Formula; Symmetry; Case; Functional; Remark; Formation enthalpy [eV]
HfZrO4; P-4m2; neutral O vacancy (next to 2 Zr), 24-atom cell, from the pure elements; PBEsol; doubtful: it includes the strain energy of another functional's geometry; 6.1
MgSc2Ga2; P4/mbm, tetragonal; Mg_Sc (q = 0), 30-atom cell, from the pure elements; LDA; doubtful: it includes the strain energy of another functional's geometry; 1.2
HfTiO4; Pmc21; neutral O interstitial, 24-atom cell, from the pure elements; PBEsol; -; 0.6
B12P6As3BiSb2; Pm, monoclinic; V_B (q = 0) (site 7 of 9), 24-atom cell, from the pure elements; PBEsol; -; 0.7
PtSeTe; P3m1, trigonal; F_i (q = 0), 27-atom cell, from the pure elements; r2SCAN; doubtful: it includes the strain energy of another functional's geometry; -0.5
WMoCuAl5; P4/mmm, tetragonal; W_Al (q = 0) (next to 8 Al and 4 W), 32-atom cell, from the pure elements; PBEsol; -; 1.5
B1 lead sulfide; -; S_Pb (q = 0), 32-atom cell, S-rich; PBEsol; -; 1.7
ordered MgSe0.75Te0.25; Cm, monoclinic; V_Mg (q = 0) (site 1 of 4), 32-atom cell, from the pure elements; MACE-MPA-0 (machine-learned potential); -; 3.1